Zn substituting for Al at the Σ5 (310)[001] symmetric tilt grain boundary in L1_2-Al3Sc, one solute atom per 1.06 nm² | r²SCAN (remark: not checked against measurements) | ΔW_sep per solute atom (Rice-Wang), solute at the most stable site of either fracture surface, negative for embrittlement: 0.13 eV | ΔW_sep (solute at its lowest-energy fracture-surface site): 0.02 J/m^2 | E_seg^FS (substitutional in bulk Al3Sc → lowest-energy site on either fracture surface, negative = bound): -0.14 eV
bare Ti(0001), reaction Ti(NMe2)4 → Ti(NMe2)3* + NMe2* (dissociative adsorption), 1.19 nm² cell | r2SCAN+rVV10 (remark: r2SCAN+rVV10's magnetism here may be an artefact; the saddle covers only a later part of the step) | ZPE correction to the transition state energy, referenced to the separated reactants: -0.07 eV
H/Si(100)-(2×1) at 1 ML coverage (one H on each dimerized Si), band of the twist of CH2 bonded to C and N (mixed with the rock of CH3 bonded to C; wag of CH2 bonded to C and N; 6 modes per cell) at the reacting site after the step Si-H* + Hf(NEt2)4 → Si-Hf(NEt2)3* + HNEt2, 1.2 nm² cell | GGA-PBEsol (remark: the product may have lower forms) | intensity-weighted ⟨ν̃_harm⟩: 1261 1/cm
polar orthorhombic (Pca21) ZrO2 with Nd on 6.25% of the cation sites and compensating vacancies on 1.56% of the O sites, (001) film at +2% biaxial strain, one quasi-random Zr30Nd2O63 cell, uniform polarization reversal through the tetragonal structure | HSE06 on r2SCAN+rVV10 geometries (remark: not checked against measurements; the band's highest image may be no saddle; the tetragonal structure is distorted) | ΔE_sw (switching barrier): 30.4 meV per formula unit
h-boron nitride [No. 194], defect pair of a boron-on-nitrogen antisite and magnesium incorporated on the boron sublattice, at the measured lattice, charge +2, spin 1/2, about Cs symmetry, nucleus: B with 2 N at 1.42 to 1.48 Å, 2.9 Å from the atom with the most spin, mean of 2 alike | PBEsol on HSE06 geometries | isotropic hyperfine parameter a for ¹¹B: 3.17 MHz | axial part b of the boron-11 hyperfine tensor (where A∥ = a + 2b): 4.98 MHz | nuclear quadrupole coupling constant of ¹¹B: 2.73 MHz | Voronoi atomic spin population ρ: 0.090 electrons
W_Al at the Σ7 (321)[-111] STGB in CsCl-type NiAl, 3.26 solute atoms per nm² | r²SCAN | shortest W–Ni interatomic distance: 2.46 Å | shortest W–Al interatomic distance: 2.71 Å | net atomic charge of the W solute from Bader analysis: 0.32 e | expansion normal to the boundary relative to the clean boundary: 0.03 Å
heavily Si-doped InAlP2 (P-4m2) with 3.12% substitution on the Al sublattice (3.4×10²⁰ cm⁻³), ordered alloy, periodic array of neutral dopants, at the undoped r2SCAN lattice, no spin-orbit coupling | r²SCAN (remark: the same calculation in HSE06 missed its lab check) | optical effective mass of the undoped host in the rigid-band approximation at the same electron concentration: 0.428 mₑ | unscreened plasmon energy of the undoped host at matched electron density in the rigid-band approximation (RBA): 1.05 eV
a-InZnO (In:Zn = 1:5), Zn atom (bonded to 5 O at 2.00 to 2.10 Å), defect-free, quenched sample 5 | r2SCAN with semicore states (remark: such values missed their lab check; a learned potential made the glass) | ⁶⁷Zn quadrupolar coupling constant C_Q: 7.4 MHz
(010) β-Ga2O3 hydroxylated to 5.8 bridging and 5.8 terminal OH/nm², surface Ga atom (bonded to 5 O, and to O of the adsorbate; 1.7 Å below the adsorbate-free surface's top heavy atom) beside the adsorbed product of the step O-Sn(NMe2)3* + H2O → O-Sn(NMe2)2(OH)* + HNMe2 (earlier: Sn(NMe2)4 binds at O-H and loses NMe2 as HNMe2), coverage 0.73 per nm² | HSE06 ΔSCF on r2SCAN+rVV10 geometries (remark: its lab check passed, but had no case like this; the product may have lower forms) | Ga 2p3/2 chemical shift referenced to the substrate's own Ga 2p3/2 line: -0.10 eV
oxidative addition reaction PtCl2(CO)2 + Cl2 → PtCl4(CO)2 in the gas phase | PW6B95-D3(BJ)//ωB97X-D3(BJ) (remark: the same calculation in ωB97M-V missed its lab check on activation energies; spin-contaminated) | enthalpy of activation at 298 K (singlet pathway, from separated reactants): 199.8 kJ/mol
interstitial hydrogen in amorphous SnO2 | DD-PBE0 + transition-state theory with r2SCAN prefactors (remark: a learned potential made the glass; the activation energy is too high, to judge by measurements on In-Ga-Zn oxides) | standard deviation over samples of E_a for defect diffusion, charge state +1, T from 100 to 400 °C: 0.19 eV
extra Ni atom on the surface of free-standing puckered monolayer GeSe | rev-vdW-DF2 (remark: the same atoms are lower as another defect; not checked against measurements) | E_f(q = 0), μ_Ni = μ(fcc Ni): 0.88 eV